First-principles data

tetragonal PbGeO2 (P4mm, no. 99)
functional: GGA-PBE
hole conductivity effective mass (directional harmonic mean): 1.180 m_e

rhombohedral KLiBi2O6 (R3, no. 146)
functional: GGA-PBE
remark: doubtful: the gap is so narrow that the bands may be inverted
hole conductivity effective mass (directional harmonic mean): 3.251 m_e

monoclinic Sn2GeSiO8 (Pm, no. 6), under biaxial strain of -0.75% in the (001) plane
functional: revTPSS
hole conductivity effective mass (directional harmonic mean): 1.590 m_e

trigonal GaAlSb2 (P3m1, no. 156), uniaxial [11-20] strain of +1.5%
functional: PBE+D3
hole conductivity effective mass (directional harmonic mean): 0.089 m_e

YB3O6 (Ibam), -2.4% biaxial strain in the (100) plane
functional: r²SCAN+SOC
hole conductivity effective mass (directional harmonic mean): 2.409 m_e
elastic strain energy: 15.96 meV atom⁻¹
mean in-plane stress σ_∥ (positive = tensile): -11.36 GPa

rhombohedral PbAl2ZrO6 (R32, no. 155)
functional: GGA-PBEsol
hole conductivity effective mass (directional harmonic mean): 1.227 m_e

orthorhombic BaPbZr2O6 (Pmm2, no. 25)
functional: DFT-LDA
remark: doubtful
hole conductivity effective mass (directional harmonic mean): 1.661 m_e

orthorhombic CdHgPCl (Pmm2, no. 25), under biaxial strain of -2.4% in the (010) plane
functional: GGA-PBE
remark: doubtful
hole conductivity effective mass (directional harmonic mean): 0.478 m_e

tetragonal Ga3B2N5 (I-4m2, no. 119), sheared by +1.5% between the [001] and [110] axes
functional: DFT-LDA
hole conductivity effective mass (directional harmonic mean): 0.517 m_e

Cd3ZnSe4 (P3m1)
functional: GGA-PBE
hole conductivity effective mass (directional harmonic mean): 0.176 m_e

monoclinic CrMoO6 (P21/m, no. 11), under biaxial strain of -1.5% in the (001) plane
functional: rev-vdW-DF2
hole conductivity effective mass (directional harmonic mean): 1.779 m_e
elastic strain energy: 2.344 meV atom⁻¹
mean in-plane stress σ_∥ (positive = tensile): -1.918 GPa

type-VIII clathrate silicon, external pressure of 1.5 GPa
functional: GLLB-SC
hole conductivity effective mass (directional harmonic mean): 0.430 m_e
expt.: Si (phase not stated) at ambient pressure: hole mass = 0.16 m_e (smallest effective mass)

rhombohedral Mg2SnSiO6 (R3, no. 146), uniaxial [0001] strain of +1.5%
functional: GGA-PBEsol
hole conductivity effective mass (directional harmonic mean): 2.207 m_e
elastic strain energy: 1.495 meV atom⁻¹
uniaxial stress (tension positive): 3.527 GPa

InAl2GaP3Sb (P1), on the lattice of InAl2GaAs3Sb
functional: vdW-DF-cx
hole conductivity effective mass (directional harmonic mean): 0.166 m_e

HfZrSe4, isolated sheet, uniaxial ε = -1.5% along the shortest lattice translation
functional: GGA-PBEsol
remark: doubtful: the gap is so narrow that the bands may be inverted
hole conductivity effective mass (directional harmonic mean): 0.154 m_e

Pb2HfTiO6 (Pmm2), +2.4% biaxial strain in the (100) plane, other dimensions held
functional: GGA-PBE
remark: doubtful
hole conductivity effective mass (directional harmonic mean): 0.638 m_e

trigonal In5Al3N8 (P3m1, no. 156), in the Ga5Al3N8 lattice
functional: GGA-PBEsol
hole conductivity effective mass (directional harmonic mean): 0.632 m_e

monoclinic CdZn5O6 (Cm, no. 8), uniaxial [100] strain of -2%
functional: GGA-PBE
hole conductivity effective mass (directional harmonic mean): 0.305 m_e
elastic strain energy: 1.751 meV atom⁻¹
uniaxial stress (tension positive): -2.004 GPa

trigonal Ga3PAs2 (P3m1, no. 156)
functional: DFT-LDA
hole conductivity effective mass (directional harmonic mean): 0.114 m_e

orthorhombic Mo3WS8 (Pmm2, no. 25)
functional: vdW-DF-C09
hole conductivity effective mass (directional harmonic mean): 0.688 m_e
shear modulus (VRH average): 49.61 GPa
Hill Young's modulus E_H: 119.0 GPa
Poisson's ratio (Hill): 0.199

tetragonal Cs2BaPbCl6 (P4/mmm, no. 123)
functional: PBE+D3
hole conductivity effective mass (directional harmonic mean): 0.349 m_e

Ba2MgB6O12 (R-3)
functional: GGA-PBE
hole conductivity effective mass (directional harmonic mean): 3.106 m_e

cubic potassium calcium fluoride (KCaF3) (Pm-3m, no. 221)
functional: GGA-PBE
remark: doubtful
hole conductivity effective mass (directional harmonic mean): 3.856 m_e

trigonal Mg3CdZn2O6 (P3m1, no. 156)
functional: GGA-PBE
hole conductivity effective mass (directional harmonic mean): 1.158 m_e

MgCdSiGeO6 (R3)
functional: GGA-PBE
hole conductivity effective mass (directional harmonic mean): 2.174 m_e

trigonal InGaAl2N4 (P3m1, no. 156), under biaxial strain of -1% in the (11-20) plane
functional: GGA-PBEsol
hole conductivity effective mass (directional harmonic mean): 0.752 m_e
elastic strain energy: 2.777 meV atom⁻¹
mean in-plane stress σ_∥ (positive = tensile): -3.492 GPa

cubic Sr2HfZrO6 (Fm-3m, no. 225)
functional: r2SCAN meta-GGA
remark: doubtful
hole conductivity effective mass (directional harmonic mean): 1.261 m_e

monoclinic Sn3GeO4 (C2/m, no. 12), uniaxial [001] strain of +3%
functional: GGA-PBEsol
remark: doubtful: the gap is so narrow that the bands may be inverted
hole conductivity effective mass (directional harmonic mean): 2.163 m_e

AgNO3 (R3m)
functional: rSCAN
hole conductivity effective mass (directional harmonic mean): 2.134 m_e

orthorhombic Sc2AlN3 (Imm2, no. 44), in the In2AlN3 lattice
functional: GGA-PBEsol
hole conductivity effective mass (directional harmonic mean): 2.182 m_e

Ga5AlN6 (R3)
functional: PBEsol+D3(BJ)
hole conductivity effective mass (directional harmonic mean): 0.466 m_e

tetragonal BaSrHfTiO6 (P4/nmm, no. 129), under biaxial strain of -2.25% in the (001) plane
functional: GGA-PBE
hole conductivity effective mass (directional harmonic mean): 1.479 m_e
elastic strain energy: 15.99 meV atom⁻¹
mean in-plane stress σ_∥ (positive = tensile): -8.747 GPa